First-principles data

compound; method; computed bandgap energy [eV]
pyrochlore Ru₂Ca₂O₇; HSE06 hybrid DFT; 0.9